Computed values

compound, space group, functional, result
HoFeCo(011) surface, Imma, r2SCAN, surface energy γ 1.70 J/m²
HfZrN2, P4/mmm, r2SCAN, rigidity modulus 163 GPa; Young modulus 409 GPa
Zr3P, P4_2/n, r2SCAN, rigidity modulus 69 GPa; Young modulus 176 GPa
CaAl2Se2S2, R-3m, r2SCAN+rVV10, rigidity modulus 19 GPa; Young modulus 48 GPa
stannite-type CuZn2InS4, -, vdW-DF-cx, total magnetic moment per atom 0.00 μB/atom
Rh3Si5, P2_1/c, r2SCAN, rigidity modulus 99 GPa; Young modulus 249 GPa
MgSc2Te4, Fd-3m, r2SCAN, ρ_calc 4.67 g/cm^3; E_hull (compound itself excluded from the hull) 4 meV atom⁻¹; E_coh per atom 4.02 eV/atom
La2IrO6, P2_1/c, r2SCAN, bulk modulus K 81 GPa
AgZnGaTe3, Cm, an optimally tuned hybrid (PBE-based), tuned percentage of short-range HF exchange 29.8 %; quadratic spread of the Wannier function used to tune the functional 3.25 Å²
Sr2PbO4, Pbam, "an optimally tuned hybrid (PBE-based, with a spin-orbit correction)", min. direct gap minus Eg (optimally tuned hybrid DFT) 0.19 eV
GdTiSbO6, P312, r2SCAN, ρ_calc 6.10 g/cm^3; E_hull (compound itself excluded from the hull) 15 meV atom⁻¹; E_coh per atom 5.95 eV/atom
CsInO2, P63/mmc, r2SCAN, volume 17.0 Å3/atom